Computed values

r2SCAN meta-GGA predicts that Sc4InBN6 (space group P3m1) has a hole effective mass (harmonic mean over directions) of 0.642 m_0.
DFT (PBEsol) predicts that manganese telluride (space group Fm-3m) (remark: not the ground state) has an electronic density of states near the Fermi level (within about 0.2 eV) of 0.748 states/eV per atom, a mean Fermi speed of 5.205 10⁵ m/s, a DOS spin polarization near EF of -36.32 % and a maximum atom-resolved spin moment of 3.877 μB. In experiments on MnTe (NiAs type, P63/mmc), the ordered moment is 5 μB (for Mn).